At the hybrid DFT (HSE06) level, C2H6O6Zn (P21/c) shows a theoretical band gap of 6.5 eV. According to DFT (r2SCAN), Mg3Ru2 (P4132) has a theoretical band gap of 0.0 eV. According to DFT (r2SCAN), Ca2LaMg5 (I4/mmm, tetragonal) has a theoretical band gap of 0.0 eV. At the hybrid DFT (HSE06) level, La3Ti4O12 (Amm2) shows a theoretical band gap of 0.0 eV. At the hybrid DFT (HSE06) level, Bi2S5Tl4 (Pnma, orthorhombic) shows a theoretical band gap of 1.4 eV. At the hybrid DFT (HSE06) level, CsGdSeS (P63mc) shows a theoretical band gap of 2.8 eV. At the DFT (r2SCAN) level, Au3Fr (C2/m, monoclinic) shows a theoretical band gap of 0.0 eV. According to hybrid DFT (HSE06), Ca3GaAs3 (P63/m) has a theoretical band gap of 1.8 eV. At the DFT (r2SCAN) level, AgBi2VO6 (R3) shows a theoretical band gap of 1.7 eV. According to hybrid DFT (HSE06), NiO2Rb2 (I4/mmm, tetragonal) has a theoretical band gap of 4.1 eV. According to GW (G0W0 from r2SCAN), ordered In0.5Al0.5P (I-42d, tetragonal) has a theoretical band gap of 2.6 eV. In experiments on In0.5Al0.5P (alloy, F-43m), the smallest direct gap is 2.61 eV (film, 6e+17 carriers per cm³, p-type cladding layer in laser structure, photoreflectance). At the hybrid DFT (HSE06) level, As2FGd5O10 (P1, triclinic) shows a theoretical band gap of 5.0 eV. At the hybrid DFT (HSE06) level, C11H11BrO2S (P-1, triclinic) shows a theoretical band gap of 4.8 eV. According to hybrid DFT (HSE06), C28H40Cl4N2Nb (P1, triclinic) has a theoretical band gap of 1.5 eV. According to hybrid DFT (HSE06), Ta2Te4Ti (C2/m, monoclinic) has a theoretical band gap of 0.0 eV. At the DFT (r2SCAN) level, Zr3Ru4Zn (P4/mmm) shows a theoretical band gap of 0.0 eV.